| formula | case | functional | remark | energy relative to the rutile phase [meV per formula unit] |
|---|---|---|---|---|
| (Er, F) co-doped anatase TiO<sub>2</sub> (1 Er_Ti + 1 F_O in 8 f.u.) | energetically preferred among sampled configurations, mechanically free | PBEsol | the same calculation in r2SCAN+rVV10 missed its lab check; these methods wrongly put other TiO2 phases below rutile | -72.8 |
| anatase TiO2 with 1 Sn for Ti in 8 formula units | stress-free | PBEsol | the same calculation in r2SCAN+rVV10 missed its lab check; these methods wrongly put other TiO2 phases below rutile | -33.6 |
| α-PbO<sub>2</sub>-type TiO<sub>2</sub> supercell (8 formula units) containing 1 Be_Ti and 2 F_O substitutional defects | energetically preferred among sampled configurations, mechanically free | HSE06 on r²SCAN+rVV10 geometries | the same calculation in r2SCAN+rVV10 missed its lab check; the α-PbO2-type cell is partly reconstructed; these methods wrongly put other TiO2 phases below rutile; the α-PbO2-type cell's phonons weren't tested | -2.7 |
| α-PbO<sub>2</sub>-type TiO<sub>2</sub> with 1 Ba and 2 Ta both substituting for Ti per 16 formula units | energetically preferred among sampled configurations, mechanically free | LDA | the same calculation in r2SCAN+rVV10 missed its lab check; the rutile cell is partly reconstructed; the rutile cell can't hold a distortion that may lower it; the α-PbO2-type cell is partly reconstructed; these methods wrongly put other TiO2 phases below rutile; the α-PbO2-type cell's phonons weren't tested | -106.6 |
| Zr-substituted brookite TiO<sub>2</sub> (5 Zr replacing Ti per 8 formula units) | one quasi-random realization, no residual stress | HSE06 on r²SCAN+rVV10 geometries | the same calculation in r2SCAN+rVV10 missed its lab check; these methods wrongly put other TiO2 phases below rutile; the brookite cell's phonons weren't tested | -43.7 |
| TiO<sub>2</sub> (structure type α-PbO<sub>2</sub>) with Te-for-Ti substitution at a level of 2 Te per 8 f.u. | one quasi-random realization, no residual stress | PBEsol | the same calculation in r2SCAN+rVV10 missed its lab check; these methods wrongly put other TiO2 phases below rutile; the α-PbO2-type cell's phonons weren't tested | -43.0 |
| anatase TiO2 with 4 interstitial H and 1 Ti vacancy in 8 formula units | energetically preferred among sampled configurations, mechanically free | HSE06 on r²SCAN+rVV10 geometries | the same calculation in r2SCAN+rVV10 missed its lab check; these methods wrongly put other TiO2 phases below rutile | -61.2 |
| α-PbO2-type TiO2 with 4 Ga for Ti and 2 O vacancies in 8 formula units | lowest arrangement found, stress-free | LDA | the same calculation in r2SCAN+rVV10 missed its lab check; the rutile cell is probably only metastable; the α-PbO2-type cell is probably only metastable; the α-PbO2-type cell is partly reconstructed; these methods wrongly put other TiO2 phases below rutile; the α-PbO2-type cell's phonons weren't tested | -216.1 |
| α-PbO<sub>2</sub>-type TiO<sub>2</sub> with 1 In and 1 Sb both substituting for Ti per 8 formula units | energetically preferred among sampled configurations, mechanically free | PBEsol | the same calculation in r2SCAN+rVV10 missed its lab check; these methods wrongly put other TiO2 phases below rutile; the α-PbO2-type cell's phonons weren't tested | -28.5 |
| anatase polymorph of TiO<sub>2</sub> with 1 Ba and 2 Ta incorporated substitutionally at Ti sites for every 8 formula units | energetically preferred among sampled configurations, mechanically free | r²SCAN+rVV10 | this method missed its lab check; the rutile cell is probably only metastable; the rutile cell is partly reconstructed; these methods wrongly put other TiO2 phases below rutile | -140.8 |
| anatase TiO2 with 1 La for Ti and 1 Sb for Ti in 8 formula units | lowest arrangement found, stress-free | HSE06 on r²SCAN+rVV10 geometries | the same calculation in r2SCAN+rVV10 missed its lab check; the rutile cell is partly reconstructed; functionals give different forms of the rutile cell; these methods wrongly put other TiO2 phases below rutile | -94.4 |
| Zr-substituted brookite TiO<sub>2</sub> (1 Zr replacing Ti per 8 formula units) | unstressed | HSE06 on r²SCAN+rVV10 geometries | the same calculation in r2SCAN+rVV10 missed its lab check; these methods wrongly put other TiO2 phases below rutile; the brookite cell's phonons weren't tested | -49.4 |